Calculated properties

Formula, System, Functional, Remark, Core-level Al 2p3/2 binding-energy shift (relative to the substrate's own line) [eV], Initial-state part of the Al 2p3/2 shift (relative to the substrate's own line) [eV], Final-state (screening) part of the Al 2p3/2 shift (relative to the substrate's own line) [eV]
bare alpha-Al2O3 (0001), "surface Al atom (bonded to 3 O, and to C of the adsorbate; 0.4 Å above the adsorbate-free surface's top heavy atom) beside intact adsorbed GaMe3, coverage 0.73 per nm²", r2SCAN ΔSCF on r2SCAN+rVV10 geometries, "its lab check passed, but had no case like this; at best metastable, as a reacted form is lower", -0.02, -0.23, 0.21
bare RuAl(110), "surface Al atom (bonded to 6 Ru and 3 Al, and to Ti of the adsorbate; 0.1 Å below the adsorbate-free surface's top heavy atom; one of 2 alike) beside reacted TiBr4 (split into Br3Ti (on Al and Ru) and Br (on Ru)), coverage 1.00 per nm²", r2SCAN ΔSCF on r2SCAN+rVV10 geometries, "its lab check passed, but had no case like this; other products may be lower", 0.24, 0.47, -0.23
clean (110) surface of NiAl, "surface Al atom (bonded to 6 Ni and 4 Al, and to As of the adsorbate; level with the adsorbate-free surface's top heavy atom; one of 2 alike) beside reacted AsH3 (split into AsH (on Al and Ni) and 2 × H (on Ni)), coverage 1.08 per nm²", r2SCAN ΔSCF on r2SCAN+rVV10 geometries, "its lab check passed, but had no case like this; other products may be lower", 0.26, 0.41, -0.15